Compound	Symmetry	Method	Enthalpy of formation [eV per atom]
Mn₄Ir₃RhSi₄	Pm	GGA-PBE	-0.6